Simulation summary

Calculations on near-interface Zn_Hf in an a-HfO2/a-In3GaZn2O8 stack (0.9 Å into the amorphous HfO2 from interface 2, at a site bonded to 8 O) with TASK (remark: one site in one model; the glass itself may hold the carrier; includes a wider rearrangement of the stack; involves a charge at which the stack's own anions bond to each other; the same calculation in HSE06 missed its lab check) yield a trap energy E_T − E_V for the 0/-2 transition, with respect to the a-In3GaZn2O8 valence band of 0.58 eV. With r2SCAN meta-GGA, we obtain for C_O + H near the interface of amorphous Al2O3 on amorphous In3GaZn2O8 (0.3 Å into the amorphous Al2O3 from interface 1) (remark: one site in one model; one charge is only metastable; the passivant doesn't stay bonded at the defect; includes a wider rearrangement of the stack; an unsure charge correction; the same calculation in HSE06 missed its lab check) a trap energy E_T − E_V for the +5/+4 transition, with respect to the a-In3GaZn2O8 valence band of 2.99 eV.